compound  symmetry  functional  remark  hole effective mass (harmonic mean over directions) [m_e]
monoclinic Al₄Ga₂As₃Sb₃  Cm  DFT-PBEsol  doubtful  0.132